## a free-standing (111) film of 5 cation layers cut from polar orthorhombic (Pca21) HfO2, polar axis c, with 4 × (O replaced by NH) on each face per 45 Å² cell
r2SCAN+rVV10 results
remark: not checked against measurements; sensitive to the arrangement of H
vacuum level difference between the polar faces (positive minus negative): -1.42 eV

## the reaction MoO2Cl2* + Al* → MoO2Cl* + AlCl* on Mo(110) precovered with 14.3 Al per nm², 1.12 nm² cell
harmonic transition-state theory on optB88-vdW//rev-vdW-DF2 results
remark: the same calculation in rev-vdW-DF2 missed its lab check on clean surfaces' barriers; it may split as it lands; the barrier may be too low, as DFT didn't follow the whole path; may be too fast, as any rise to the separated fragments isn't counted
base-10 logarithm of the per-site forward rate constant in s⁻¹ at 200 °C and unit coverages: 7.4
base-10 logarithm of the per-site forward rate constant in s⁻¹ at 300 °C and unit coverages: 8.3
base-10 logarithm of the per-site forward rate constant in s⁻¹ at 400 °C and unit coverages: 9.0

## second transition state (TS2) in the mechanism by which HF cleaves the Si–Ge bond of Si(OH)$_3$-Ge(SiH$_3$)$_3$ (a cluster representing SiGe) in water, 3 further explicit waters, etchant at 1 mol/L, associative path; at this point: Si-Ge breaks
ωB97M-V/SMD//B3LYP-D4 results
Wiberg index of the scissile Si–Ge bond to the leaving group: 0.40
IAO partial charge of the central Si: 1.84 e
leaving-germanium IAO charge: -0.57 e

## 2H-aluminium nitride, substitutional carbon impurity at the nitrogen site adjacent to a substitutional zirconium impurity at the aluminum site, charge +1, spin 1/2, about C3v symmetry, nucleus: Al with 4 N at 1.89 Å, 4.26 Å from the atom with the most spin, mean of 6 alike
PBEsol on HSE06 geometries results
aluminum-27 nuclear quadrupole coupling eQV_zz/h: 1.12 MHz
site spin magnetisation (Voronoi-cell integration): 0.003 electrons